[transition-state theory on r²SCAN+rVV10] OH-terminated amorphous HfO2 (6.7 OH nm⁻²), reaction C8H17S* + H2O → OctSH + OH* at a full inhibitor layer of 1-octanethiol (bound by OctSH + OH* → C8H17S* + H2O; 4.2 per nm²), 1.19 nm² cell, gas at 10 Pa (remark: this method missed its lab check on layers' densities and losses; one patch of a glass that a learned potential made): common logarithm of k_des in s⁻¹ for the volatile product at 250 °C = 4.9, log10 of the fraction of impinging molecules that react at 250 °C = -1.1
[transition-state theory on r²SCAN+rVV10] Cu(111) (clean surface), reaction C8H20NSi* + H2 → SiMe2(nBu)(NMe2) + H* at a full inhibitor layer of butyl(dimethylamino)dimethylsilane (bound by SiMe2(nBu)(NMe2) → SiC8H20N* + ½ H2; 1.3 per nm²), 1.48 nm² cell, gas at 10 Pa (remark: this method missed its lab check on layers' densities and losses): common logarithm of k_des in s⁻¹ for the volatile product at 250 °C = 5.5, log10 of the fraction of impinging molecules that react at 250 °C = -7.8
[transition-state theory on optB88-vdW//r²SCAN+rVV10] TiN(100) (clean surface), reaction [C2H3O2]* + Mo(PhEt)2 → [C2H3O2]Mo(PhEt)* + PhEt (Mo(PhEt)2 = bis(ethylbenzene)molybdenum) at a full inhibitor layer of acetic acid (bound by AcOH → C2H3O2* + ½ H2; 5.6 per nm²), 1.78 nm² cell, gas at 10 Pa (remark: not checked against measurements; with estimated vibrations): common logarithm of k_des in s⁻¹ for the volatile product at 250 °C = 12.3
[transition-state theory on r²SCAN+rVV10] amorphous SiO2 with 4.1 OH per nm², reaction O-H* + Ru(EtCp)2 → O-Ru(EtCp)* + EtCpH (Ru(EtCp)2 = bis(ethylcyclopentadienyl)ruthenium) at a full inhibitor layer of (dimethylamino)trimethylsilane (bound by SiMe3(NMe2) + H* → SiC3H9* + C2H7N; 2.8 per nm²), less one molecule per cell,, 1.45 nm² cell, gas at 10 Pa (remark: not checked against measurements; one patch of a glass that a learned potential made; the slab has a lower form; with estimated vibrations): common logarithm of k_des in s⁻¹ for the volatile product at 250 °C = 7.9
[transition-state theory on r²SCAN+rVV10] amorphous Si3N4 slab with NH2 and NH densities of 4.3 and 4.3 nm⁻² bearing the N-WF5* species left when WF6 reacts with N-H* and gives off HF, reaction WF5* + H2 → WHF4* + HF, 1.16 nm² cell, gas at 10 Pa (remark: not checked against measurements; its edge-sharing tetrahedra may be unusually reactive; one patch of a glass that a learned potential made; the precursor's own reaction is doubtful; the slab has a lower form): common logarithm of k_des in s⁻¹ for the volatile product at 250 °C = 9.2, log10 of the fraction of impinging molecules that react at 250 °C = -15.2
[transition-state theory on rev-vdW-DF2//r²SCAN+rVV10] H-passivated Ge(100)-2×1 with each dimer atom bonded to one H, reaction Ge-H* + B2H6 → Ge-B2H5* + H2, 1.28 nm² cell, gas at 10 Pa (remark: not checked against measurements; other bonds change too): common logarithm of k_des in s⁻¹ for the volatile product at 250 °C = 12.4
[transition-state theory on optB88-vdW//r²SCAN+rVV10] NiAl(110) (clean surface), reaction [C6H6N]* + HfCl4 → Cl* + [C6H6N]HfCl3 at a full inhibitor layer of aniline (bound by aniline → C6H6N* + ½ H2; 4.3 per nm²), less one molecule per cell,, 0.92 nm² cell, gas at 10 Pa (remark: not checked against measurements; with estimated vibrations): common logarithm of k_des in s⁻¹ for the volatile product at 250 °C = 6.4
[transition-state theory on r²SCAN+rVV10] W(110) (clean surface), reaction [C6H5O3P]H* + HfCl4 → [C6H5O3P]HfCl3* + HCl at a full inhibitor layer of phenylphosphonic acid (bound by PhPO3H2 → PC6H6O3* + ½ H2; 2.0 per nm²), 1.48 nm² cell, gas at 10 Pa (remark: not checked against measurements; with estimated vibrations): common logarithm of k_des in s⁻¹ for the volatile product at 250 °C = 12.1, log10 of the fraction of impinging molecules that react at 250 °C = 0.0
[transition-state theory on r²SCAN+rVV10] disordered RuO2 layer on Ru(0001), with 3.8 OH per nm² (a model of ruthenium's native oxide), reaction O-H* + Ru(EtCp)2 → O-Ru(EtCp)* + EtCpH (Ru(EtCp)2 = bis(ethylcyclopentadienyl)ruthenium) at a full inhibitor layer of acetic acid (bound by AcOH + OH* → C2H3O2* + H2O; 3.8 per nm²), less one molecule per cell,, 1.57 nm² cell, gas at 10 Pa (remark: not checked against measurements; one patch of a glass that a learned potential made; the reference layer relaxed to a lower form; with estimated vibrations): common logarithm of k_des in s⁻¹ for the volatile product at 250 °C = 9.4, log10 of the fraction of impinging molecules that react at 250 °C = -16.5